First-principles data

1. TaSiC2 (P3m1, no. 156), P3m1 atomic arrangement with 12% mixed pairs: PET-OMAD-S (machine-learned potential) heat of formation -0.05 eV atom⁻¹
2. Sn3C2Ge (C2221): MACE-MPA-0 (machine-learned potential) modulus of rigidity (Hill average) 35.45 GPa, isotropic Young's modulus in the Voigt–Reuss–Hill (VRH) scheme 94.07 GPa, isotropic Poisson ratio (VRH) 0.327, empirical Vickers hardness estimate 5.353 GPa, longitudinal wave speed cL in a polycrystal 4.699 km/s, transverse elastic wave velocity in the polycrystal 2.383 km/s